Computed values

LAK on r2SCAN geometries run on amorphous Ga-Zn-O with Ga:Zn = 2:1, O atom (of a hydroxyl; neighbours Ga at 1.86 Å (which has 3 O), Zn at 2.05 Å (4 O); H at 1.005 Å; 1.01 Å from the defect) at an O vacancy holding two H (charge +2; as one H on metal and a hydroxyl; the missing O was bonded to 2 Ga and 2 Zn; nearest metals Ga at 1.7 Å, Ga at 2.3 Å, Zn at 2.4 Å, Zn at 2.5 Å and Ga at 3.5 Å) (remark: such values missed their lab check; a learned potential made the glass) finished: ¹⁷O NMR quadrupolar coupling parameter C_Q = 4.40 MHz, quadrupolar asymmetry parameter η_Q = 0.84
LAK on r2SCAN geometries run on amorphous indium gallium zinc oxide with an atomic ratio of In:Ga:Zn = 1:1:2, O atom (neighbours Zn at 1.91 Å (which has 4 O), Zn at 1.96 Å (5 O), Zn at 2.03 Å (4 O), Zn at 2.05 Å (4 O); 2.58 Å from the defect) at interstitial H (charge -1; as H on metal; nearest metals Zn at 1.8 Å, Zn at 1.8 Å, Zn at 2.5 Å, Zn at 2.7 Å and In at 3.0 Å) (remark: such values missed their lab check; a learned potential made the glass; usually not the lowest form at this charge; the sign means little, as η is near 1) finished: ¹⁷O NMR quadrupolar coupling parameter C_Q = 1.70 MHz, quadrupolar asymmetry parameter η_Q = 1
LAK on r2SCAN geometries run on amorphous indium gallium zinc oxide with an atomic ratio of In:Ga:Zn = 5:1:6, O atom (bonded to 2 In, 1 Ga and 1 Zn; 2.85 Å from the defect) at an O vacancy with one H 2.7 Å away (charge -1; as H on metal; the missing O was bonded to 1 In and 3 Zn; the metals nearest to the vacant site are Zn at 1.6 Å, Zn at 1.8 Å, In at 2.0 Å, Zn at 2.2 Å and Zn at 3.1 Å) (remark: such values missed their lab check; a learned potential made the glass; it may ionize in a larger cell; metals trap two of the electrons, and in HSE06 such forms are almost never as stable as charge +1) finished: ¹⁷O NMR quadrupolar coupling parameter C_Q = 1.55 MHz
r2SCAN run on amorphous In-Ga-Zn oxide (In:Ga:Zn = 2:1:3), O atom (bonded to 1 In and 3 Zn; 3.32 Å from the defect) at interstitial H (charge +1; as a hydroxyl; nearest metals Ga at 2.5 Å, In at 2.5 Å, Ga at 2.8 Å, Zn at 2.9 Å and In at 2.9 Å) (remark: such values missed their lab check; a learned potential made the glass) finished: ¹⁷O NMR quadrupolar coupling parameter C_Q = 1.46 MHz, quadrupolar asymmetry parameter η_Q = 0.88